{"formula": "wurtzite AlN with B on 16.7% of the cation sites, with the dopants confined to every second basal plane", "case": "stress-free, Al40B8N48 cell, uniform polarization reversal through the layered hexagonal structure", "xc": "r2SCAN+rVV10", "remark": "not checked against measurements", "barrier height for polarization switching [meV per formula unit]": 316.3, "energy difference between the reversed and initial states at fixed dopant positions [meV per formula unit]": -0.1}
{"formula": "polar o-HfO2 with 3.12% of the cations replaced by Mg and 1.56% of the O sites left vacant as compensation", "case": "(111) film at +1% biaxial strain, one quasi-random Hf31MgO63 cell, uniform polarization reversal with oxygen crossing the cation planes, through Pbcm", "xc": "r2SCAN+rVV10", "remark": "not checked against measurements", "barrier height for polarization switching [meV per formula unit]": 166.2, "energy difference between the reversed and initial states at fixed dopant positions [meV per formula unit]": -0.6, "P_s = ΔP/2 along the c axis [μC/cm2]": 68.2, "spontaneous polarization P_s perpendicular to the film plane [μC/cm2]": 39.3}
{"formula": "polar o-HfO2 with 12.5% of the cations replaced by Fe and 3.12% of the O sites left vacant as compensation", "case": "stress-free, one quasi-random Hf28Fe4O62 cell, uniform polarization reversal with oxygen crossing the cation planes, through Pbcm", "xc": "HSE06 on r2SCAN+rVV10 geometries", "remark": "not checked against measurements; includes an atom's hop to another site", "barrier height for polarization switching [meV per formula unit]": 166.4}
{"formula": "orthorhombic Pca2_1 Hf0.5Zr0.5O2:Y (6.25% of cation sites) with compensating vacancies on 1.56% and additional uncompensated vacancies on 3.12% of the O sites", "case": "stress-free, one quasi-random Hf15Zr15Y2O61 cell, uniform polarization reversal with the polar and spacer layers swapping roles", "xc": "DFT (LDA)", "remark": "not checked against measurements; the saddle didn't fully converge; an electronic state is unsure", "barrier height for polarization switching [meV per formula unit]": 34.5}
{"formula": "cation-codoped polar orthorhombic ZrO2 containing Al (12.5% of cation sites) and Nb (12.5% of cation sites)", "case": "stress-free, one quasi-random Zr24Al4Nb4O64 cell, lowest unconstrained path found for polarization reversal in 32 formula units", "xc": "r2SCAN+rVV10", "remark": "not checked against measurements", "barrier height for polarization switching [meV per formula unit]": 6.1}
{"formula": "HfO2 in the polar orthorhombic Pca2_1 structure with Y replacing 6.25% and Sc replacing 6.25% of the cations, charge-balanced by vacancies on 3.12% of the O sites", "case": "stress-free, one quasi-random Hf28Y2Sc2O62 cell, uniform polarization reversal with oxygen crossing the cation planes, through Pbcm", "xc": "DFT-r2SCAN", "remark": "not checked against measurements", "barrier height for polarization switching [meV per formula unit]": 176.5, "energy difference between the reversed and initial states at fixed dopant positions [meV per formula unit]": -0.9, "P_s = ΔP/2 along the c axis [μC/cm2]": 70.3}
{"formula": "Cr-doped wurtzite AlN with Cr on 41.7% of cation sites", "case": "stress-free, one quasi-random Al28Cr20N48 cell, uniform polarization reversal through the layered hexagonal structure", "xc": "r2SCAN+rVV10", "remark": "not checked against measurements; an electronic state is unsure; a structure has almost no gap, so the k-mesh may be too coarse", "barrier height for polarization switching [meV per formula unit]": 18.9, "energy difference between the reversed and initial states at fixed dopant positions [meV per formula unit]": -3.4}
{"formula": "polar o-HfO2 with 3.12% of the cations replaced by Ba and 1.56% of the O sites left vacant as compensation", "case": "(001) film at -2% biaxial strain, one quasi-random Hf31BaO63 cell, lowest unconstrained path found for polarization reversal in 32 formula units", "xc": "DFT-PBEsol", "remark": "not checked against measurements; the path passes a structure below both polar states", "barrier height for polarization switching [meV per formula unit]": 29.2}
{"formula": "wurtzite-type AlN with magnesium substituted on 25% and zirconium on 25% of the cation sites", "case": "stress-free, one quasi-random Al24Mg12Zr12N48 cell, lowest unconstrained path found for polarization reversal in 48 formula units", "xc": "HSE06 on r2SCAN+rVV10 geometries", "remark": "not checked against measurements", "barrier height for polarization switching [meV per formula unit]": 35.4}
{"formula": "wurtzite Al0.67Sc0.33N co-doped with Ca on 4.17% of cation sites and O on 4.17% of anion sites", "case": "stress-free, one quasi-random Al30Sc16Ca2N46O2 cell, lowest unconstrained path found for polarization reversal in 48 formula units", "xc": "r2SCAN+rVV10", "remark": "not checked against measurements", "barrier height for polarization switching [meV per formula unit]": 63.6}
{"formula": "polar o-ZrO2 with 6.25% of the cations replaced by Gd and 1.56% of the O sites left vacant as compensation", "case": "(001) film at +1% biaxial strain, one quasi-random Zr30Gd2O63 cell, lowest unconstrained path found for polarization reversal in 32 formula units", "xc": "r2SCAN+rVV10", "remark": "not checked against measurements", "barrier height for polarization switching [meV per formula unit]": 17.8}
{"formula": "polar orthorhombic (Pca2_1) HfO2, Si on 6.25% of cation sites, uncompensated O vacancies on 3.12% of O sites", "case": "stress-free, one quasi-random Hf30Si2O62 cell, uniform polarization reversal through the tetragonal structure", "xc": "r2SCAN+rVV10", "remark": "not checked against measurements; the tetragonal structure is distorted", "barrier height for polarization switching [meV per formula unit]": 65.6, "energy difference between the reversed and initial states at fixed dopant positions [meV per formula unit]": 45.7, "P_s = ΔP/2 along the c axis [μC/cm2]": 46.4}
{"formula": "La-doped wurtzite Ga0.75Sc0.25N with La on 16.7% of cation sites", "case": "stress-free, one quasi-random Ga28Sc12La8N48 cell, uniform polarization reversal through the layered hexagonal structure", "xc": "r2SCAN+rVV10", "remark": "not checked against measurements", "barrier height for polarization switching [meV per formula unit]": 216.5, "energy difference between the reversed and initial states at fixed dopant positions [meV per formula unit]": -9.0, "P_s = ΔP/2 along the c axis [μC/cm2]": 104.9}
{"formula": "La-doped wurtzite GaN with La on 8.33% of cation sites", "case": "(0001) film at -1% biaxial strain, one quasi-random Ga44La4N48 cell, uniform polarization reversal through the layered hexagonal structure", "xc": "DFT (LDA)", "remark": "not checked against measurements", "barrier height for polarization switching [meV per formula unit]": 536.1, "energy difference between the reversed and initial states at fixed dopant positions [meV per formula unit]": 1.1, "P_s = ΔP/2 along the c axis [μC/cm2]": 133.0}
{"formula": "polar orthorhombic (Pca21) ZrO2 with Mg on 3.12% of the cation sites and compensating vacancies on 1.56% of the O sites", "case": "(001) film at -1% biaxial strain, one quasi-random Zr31MgO63 cell, uniform polarization reversal through the tetragonal structure", "xc": "r2SCAN+rVV10", "remark": "not checked against measurements", "barrier height for polarization switching [meV per formula unit]": 32.8, "energy difference between the reversed and initial states at fixed dopant positions [meV per formula unit]": 8.7, "P_s = ΔP/2 along the c axis [μC/cm2]": 52.5}
{"formula": "polar o-Hf0.5Zr0.5O2 with 6.25% of the cations replaced by Y and 1.56% of the O sites left vacant as compensation", "case": "(001) film at -3% biaxial strain, one quasi-random Hf15Zr15Y2O63 cell, uniform polarization reversal with oxygen crossing the cation planes, through Pbcm", "xc": "DFT-r2SCAN", "remark": "not checked against measurements", "barrier height for polarization switching [meV per formula unit]": 123.1, "energy difference between the reversed and initial states at fixed dopant positions [meV per formula unit]": 2.4, "P_s = ΔP/2 along the c axis [μC/cm2]": 66.0}
{"formula": "polar o-ZrO2 with 3.12% of the cations replaced by Sr and 1.56% of the O sites left vacant as compensation", "case": "stress-free, one quasi-random Zr31SrO63 cell, uniform polarization reversal with the polar and spacer layers swapping roles", "xc": "DFT-PBEsol", "remark": "not checked against measurements", "barrier height for polarization switching [meV per formula unit]": 42.5, "energy difference between the reversed and initial states at fixed dopant positions [meV per formula unit]": 20.6, "P_s = ΔP/2 along the c axis [μC/cm2]": 49.2}
{"formula": "polar o-Hf0.5Zr0.5O2 with 6.25% of the cations replaced by Ge", "case": "(001) film at -3% biaxial strain, one quasi-random Hf15Zr15Ge2O64 cell, uniform polarization reversal with the polar and spacer layers swapping roles", "xc": "DFT (LDA)", "remark": "not checked against measurements", "barrier height for polarization switching [meV per formula unit]": 50.6, "energy difference between the reversed and initial states at fixed dopant positions [meV per formula unit]": 1.7, "P_s = ΔP/2 along the c axis [μC/cm2]": 58.8}
{"formula": "cation-codoped polar orthorhombic HfO2 containing Lu (6.25% of cation sites) and Ta (6.25% of cation sites)", "case": "stress-free, one quasi-random Hf28Lu2Ta2O64 cell, uniform polarization reversal with the polar and spacer layers swapping roles", "xc": "HSE06 on r2SCAN+rVV10 geometries", "remark": "not checked against measurements; may be too low, as this method's own top may lie elsewhere; another path to the same state is lower", "barrier height for polarization switching [meV per formula unit]": 39.3}
{"formula": "polar o-phase of Hf0.5Zr0.5O2 (space group Pca2_1) doped with Nb at 12.5% of cation sites and charge-balanced by vacancies on 3.12% of cation sites", "case": "stress-free, one quasi-random Zr14Hf13Nb4O64 cell, lowest unconstrained path found for polarization reversal in 32 formula units", "xc": "DFT-r2SCAN", "remark": "not checked against measurements", "barrier height for polarization switching [meV per formula unit]": 38.0}
{"formula": "polar orthorhombic (Pca21) Hf0.5Zr0.5O2 with La on 3.12% of the cation sites and Ta on 3.12% of the cation sites", "case": "stress-free, one quasi-random Hf15Zr15LaTaO64 cell, uniform polarization reversal through the tetragonal structure", "xc": "DFT (LDA)", "remark": "not checked against measurements", "barrier height for polarization switching [meV per formula unit]": 50.2, "energy difference between the reversed and initial states at fixed dopant positions [meV per formula unit]": -3.3, "P_s = ΔP/2 along the c axis [μC/cm2]": 55.7}
{"formula": "wurtzite ZnO", "case": "(0001) film at -2% biaxial strain, uniform polarization reversal through the layered hexagonal structure", "xc": "DFT (LDA)", "remark": "not checked against measurements", "barrier height for polarization switching [meV per formula unit]": 404.8}
{"formula": "polar orthorhombic (Pca21) HfO2 with Al on 6.25% of the cation sites, Ti on 3.12% of the cation sites and compensating vacancies on 1.56% of the O sites", "case": "stress-free, one quasi-random Hf29Al2TiO63 cell, uniform polarization reversal with the polar and spacer layers swapping roles", "xc": "DFT-PBEsol", "remark": "not checked against measurements", "barrier height for polarization switching [meV per formula unit]": 67.6, "energy difference between the reversed and initial states at fixed dopant positions [meV per formula unit]": 20.0, "P_s = ΔP/2 along the c axis [μC/cm2]": 44.5}
{"formula": "polar o-Hf0.5Zr0.5O2 with 12.5% of the cations replaced by La and 3.12% of the O sites left vacant as compensation", "case": "stress-free, one quasi-random Hf14Zr14La4O62 cell, lowest unconstrained path found for polarization reversal in 32 formula units", "xc": "r2SCAN+rVV10", "remark": "not checked against measurements", "barrier height for polarization switching [meV per formula unit]": 79.4}
{"formula": "polar orthorhombic (Pca21) Hf0.5Zr0.5O2 with Y on 6.25% of the cation sites, Sc on 6.25% of the cation sites and compensating vacancies on 3.12% of the O sites", "case": "stress-free, one quasi-random Hf14Zr14Y2Sc2O62 cell, uniform polarization reversal with the polar and spacer layers swapping roles", "xc": "r2SCAN+rVV10", "remark": "not checked against measurements; the polar phase is strongly distorted", "barrier height for polarization switching [meV per formula unit]": 42.2, "energy difference between the reversed and initial states at fixed dopant positions [meV per formula unit]": 36.4, "P_s = ΔP/2 along the c axis [μC/cm2]": 35.9}
{"formula": "polar orthorhombic (Pca21) ZrO2 with Si on 6.25% of the cation sites, with the dopants filling adjacent cation planes in turn, normal to the polar phase's b axis", "case": "stress-free, Zr30Si2O64 cell, uniform polarization reversal with oxygen crossing the cation planes, through Pbcm", "xc": "HSE06 on r2SCAN+rVV10 geometries", "remark": "not checked against measurements", "barrier height for polarization switching [meV per formula unit]": 215.7}
{"formula": "wurtzite-type GaN with calcium substituted on 8.33% and zirconium on 8.33% of the cation sites", "case": "stress-free, one quasi-random Ga40Ca4Zr4N48 cell, uniform polarization reversal through the layered hexagonal structure", "xc": "r2SCAN+rVV10", "remark": "not checked against measurements", "barrier height for polarization switching [meV per formula unit]": 340.0, "energy difference between the reversed and initial states at fixed dopant positions [meV per formula unit]": 13.3, "P_s = ΔP/2 along the c axis [μC/cm2]": 123.0}
{"formula": "wurtzite GaN with Y on 25% of the cation sites", "case": "stress-free, one quasi-random Ga36Y12N48 cell, uniform polarization reversal through the layered hexagonal structure", "xc": "DFT-r2SCAN", "remark": "not checked against measurements", "barrier height for polarization switching [meV per formula unit]": 317.5, "energy difference between the reversed and initial states at fixed dopant positions [meV per formula unit]": 9.6}
{"formula": "polar o-Hf0.5Zr0.5O2 with 6.25% of the cations replaced by Gd and 1.56% of the O sites left vacant as compensation", "case": "stress-free, one quasi-random Hf15Zr15Gd2O63 cell, lowest unconstrained path found for polarization reversal in 32 formula units", "xc": "DFT-r2SCAN", "remark": "not checked against measurements", "barrier height for polarization switching [meV per formula unit]": 41.5}
{"formula": "polar o-ZrO2 with 6.25% of the cations replaced by Y and 1.56% of the O sites left vacant as compensation", "case": "(001) film at -2% biaxial strain, one quasi-random Zr30Y2O63 cell, uniform polarization reversal with oxygen crossing the cation planes, through Pbcm", "xc": "HSE06 on r2SCAN+rVV10 geometries", "remark": "not checked against measurements", "barrier height for polarization switching [meV per formula unit]": 148.4}
{"formula": "cation-codoped polar orthorhombic ZrO2 containing Ga (6.25% of cation sites) and Ta (6.25% of cation sites)", "case": "stress-free, one quasi-random Zr28Ga2Ta2O64 cell, uniform polarization reversal with the polar and spacer layers swapping roles", "xc": "DFT-PBEsol", "remark": "not checked against measurements; another path to the same state is lower", "barrier height for polarization switching [meV per formula unit]": 71.0}
{"formula": "B-doped wurtzite Al0.67Sc0.33N with B on 12.5% of cation sites", "case": "stress-free, one quasi-random Al26Sc16B6N48 cell, uniform polarization reversal through the layered hexagonal structure", "xc": "DFT (LDA)", "remark": "not checked against measurements", "barrier height for polarization switching [meV per formula unit]": 148.4, "energy difference between the reversed and initial states at fixed dopant positions [meV per formula unit]": 36.8}